First-principles data

Crystal  Space group  Method  E_f [eV atom⁻¹]
Rb₂CuZnF₆  I4/mmm  r2SCAN  -2.59
La₃Pd₂Pt₇  R-3m  r2SCAN  -1.00
CaPtGe₂Si  I4mm  r2SCAN  -0.61
Hf₅Ga₃B  P6₃/mcm  r2SCAN  -0.61
Rb₂KNiBr₆  P2₁/c  r2SCAN+U+rVV10  -1.32
AgUI₆  P-31m  r2SCAN+rVV10  -0.77
K2Cd2OSe2  C2/m  r2SCAN+rVV10  -1.18
SrCu₃O₄  Cmmm  r2SCAN  -1.33
SrZrNi10  Pmmm  r2SCAN  -0.12
Zr₃Mn  Cmcm  r2SCAN  0.01
Rb₂CaNpTe₄  P2/m  r2SCAN+rVV10  -1.42
Y2ZnSi2  P4/mbm  r2SCAN  -0.73
HfZr₃Al₈  R3m  r2SCAN  -0.58
Ag₂PbIrCl₈  P2/m  r2SCAN+rVV10  -0.86
Na₂LiBN₂  C2/m  r2SCAN  -0.73
TlCdAsBr₆  P312  r2SCAN+rVV10  -0.73